Ta2CuGa3 (space group P63/mmc), (10-11) surface
functional: GGA-PBEsol
work function: 4.39 eV

BaAuSn3 (space group I4mm)
functional: LDA
density: 8.51 g/cm³
energy above competing phases: -28 meV/atom
states at Fermi level: 0.24 per eV per atom